Computed values

With PET-OMat-S (machine-learned potential), we obtain for 2H-Ag a lowest zone-center optical phonon frequency (negative if imaginary) of 65.95 cm⁻¹.
With MACE-MPA-0 (machine-learned potential), we obtain for Ti2Ir3Pt3B2 (P4mm) (remark: without LO-TO splitting) a maximum zone-center phonon frequency (no LO-TO splitting) of 717 cm⁻¹.
With PBE+SOC, we obtain for a sheet of Tl2O (+3% biaxial strain in its plane) an electron affinity of 3.42 eV.
Calculations on AlAgTi2 (P4/mmm, #123) with PET-OMat-S (machine-learned potential) (remark: without LO-TO splitting) yield a maximum zone-center phonon frequency (no LO-TO splitting) of 319 cm⁻¹.
With DFT-PBEsol, we obtain for NbTiGe2Si2 (C2, #5) an average DOS within approximately ±0.2 eV of the Fermi level of 0.280 states/eV per atom.
Calculations on ZnSnO2 (P4mm, #99) (0.5 GPa) with SevenNet-l3i5+D3(BJ) (machine-learned potential) yield a volume of 16.0 Å^3/atom.
With revPBE, we obtain for CdPbS2O6 (Pm, #6) (ε_biax = -0.75% in the (001) plane) an electron band mass of 1.04 mₑ.
Calculations on ordered Sn0.25Si0.25Ge0.5 (P3m1, #156) (P3m1 ordering, 100% unlike pairs) with PET-OMat-S (machine-learned potential) yield a relative energy E_rel (reference: P31m ordering) of 7.842 meV/atom.